{"compound": "ZrW2", "space_group": "Fd-3m", "method": "r²SCAN", "lowest optical phonon at the zone centre (negative if imaginary) [cm⁻¹]": 141.4, "electron-phonon coupling constant λ": 0.207, "electrons' mean free path at 300 K [nm]": 15.85}